DFT results

## Sc2MnNi3 in P63/mmc
DFT (PBEsol) results
mean atomic volume: 13.6 A^3/atom

## GaAl₇P₈ in P4̄2m, V_Al[0] center (site 2 of 4), pure-element reservoirs, 64-atom supercell
HSE06 hybrid DFT results
defect formation energy: 5.69 eV

## LuTaO4 in C2/m
TPSSh results
theoretical largest energy gap near the Fermi level: 4.873 eV
theoretical E_LUMO − E_HOMO: 4.873 eV

## Ti2AlN in P63/mmc, Ga substituting for Al, 1 in 8
HISS results
electronic DOS in a window of about ±0.4 eV centered on the Fermi energy: 0.322 states/eV per atom

## fergusonite LuNbO4 in C2/c
SevenNet-l3i5 (machine-learned potential) results
formation energy from the elements: -3.12 eV atom⁻¹

## Ag₃AuSe₂ in R32
PET-OMAD-S (machine-learned potential) results
C44: 6.81 GPa
VRH Poisson's ratio: 0.420
longitudinal sound velocity vl (polycrystalline): 3.036 km/s
S-wave velocity of the polycrystalline material: 1.127 km/s
Debye temperature from elastic constants: 137.3 K

## Rb2MgFeH6 in P-3m1, neutral Fe interstitial, 60-atom cell, from the pure elements
r2SCAN meta-GGA results
defect formation energy: 3.69 eV

## TiNb₂TaCo₄Si₄ in Pmm2
HISS results
electronic DOS in a window of about ±0.4 eV centered on the Fermi energy: 0.466 states/eV per atom